Simulation summary

crystal, system, functional, remark, "adsorption energy, negative when adsorption is favourable [eV]"
"Al(acac)3 adsorbed on α-Al2O3(0001), hydroxylated to 15.3 bridging OH per nm²", "coverage 0.73 per nm², intact", RPBE-D3//r2SCAN+rVV10, not checked against measurements, -1.01
aniline adsorbed on amorphous SiO2 with 2.1 OSiMe3 and 2.1 OH per nm², "coverage 0.69 per nm², intact", HSE06-D3//r2SCAN+rVV10, "not checked against measurements; distant slab atoms move, so it may depend on the cell's size; one small patch, and a learned potential made the glass; the surface is metastable, as it has a lower form", -0.82
"BCl3/Si(100) adsorption system, bare p(2×2) substrate with buckled dimers", "coverage 0.85 per nm², intact", CCSD(T)-corrected RPA+rSE//r2SCAN+rVV10, "not checked against measurements; at best metastable, as a reacted form is lower in r2SCAN+rVV10", -1.03
"EtNH2 adsorbed on hydroxylated monoclinic HfO2(-111), with 2.3 terminal OH and 2.3 bridging OH per nm²", "coverage 0.76 per nm², intact", ωB97M-V//r2SCAN+rVV10, not checked against measurements, -1.67